First-principles data

| Formula | System | Functional | Remark | Result |
|---|---|---|---|---|
| an isolated pair of neutral K and Tc atoms | lowest electronic state found, positive if the Tc end is positive | scalar-relativistic r2SCAN | - | dipole moment at a separation of 1.2 Å 0.85 D; dipole moment at a separation of 1.3 Å 0.66 D; dipole moment at a separation of 1.4 Å 0.12 D; dipole moment at a separation of 1.5 Å -0.54 D; dipole moment at a separation of 1.6 Å -1.23 D; dipole moment at a separation of 1.8 Å -2.72 D |
| ZnF2(110) with one added ZnF2 unit | reaction Zn(acac)* + F* → ZnF(acac)(g) at the added Zn atom (originally bonded to 5 F), 1.65 nm² cell | HSE06-D3(BJ)//r2SCAN+rVV10 | not checked against measurements | desorption energy of the volatile etch product 2.56 eV |
| gas-phase dissociative electron attachment e⁻ + AlH2(nBu) → AlH2⁻ + nBu | - | B2GP-PLYP-D3(BJ)//ωB97X-D3(BJ) | not checked against measurements | E_th (thermochemical, 0 K) 2.32 eV |
| polar orthorhombic (Pca21) Hf0.5Zr0.5O2 with La on 6.25% of the cation sites, Ga on 6.25% of the cation sites and compensating vacancies on 3.12% of the O sites | stress-free, one quasi-random Hf14Zr14La2Ga2O62 cell, single domain, axis 1 the long one and 3 along the polarization as counted from fluorite | LDA | not checked against measurements | C44 80 GPa; C55 76 GPa; C66 104 GPa |
| Rh(acac)(CO)2 adsorbed on Rh(111) precovered with 5.1 H per nm² | 1.57 nm² cell, acac: acetylacetonate | RPBE//rev-vdW-DF2 | the same calculation in rev-vdW-DF2 missed its lab check on clean surfaces | E_ads (negative if bound) -0.67 eV; change in adsorption energy relative to the clean surface (positive = weaker binding) 0.01 eV |
| B_Ti defect 0.2 Å beneath the Si/Ti-terminated (0001) surface of Ti5Si3 | off-site relaxation of B | BEEF-vdW on rescaled rev-vdW-DF2 geometries | the same calculation in rev-vdW-DF2 missed its lab check on pure metals | ΔE_sub (B from BH3(g) − 3/2 H2(g), Ti to Ti(s)) 0.61 eV; energy of segregation from the corresponding site 5.1 Å deep to this site (negative if favorable) -1.71 eV |
| gas-phase dissociative electron attachment e⁻ + iPrNH2 → iPr + NH2⁻ | parent molecule: isopropylamine | ωB97M-V//ωB97X-D3(BJ) | not checked against measurements | E_th (thermochemical, 0 K) 2.92 eV |
| clean W(110) surface | O atom (in CO; bonded to C, and to W of the surface) of reacted CO2 (split into CO (on W) and O (on W)), at a coverage of 0.88/nm² | r2SCAN ΔSCF on r2SCAN+rVV10 geometries | not checked against measurements; other products may be lower | O 1s BE shift (after adding the work function of the surface without adsorbates, reference: O attached to C in CO2 vapor) -5.49 eV; O 1s initial-state shift vs. C-bound O in CO2(g), adsorbate-free surface work function added -0.43 eV; O 1s core-level shift minus its initial-state part, both relative to O bonded to C in gas-phase CO2 and with the adsorbate-free surface work function added -5.06 eV |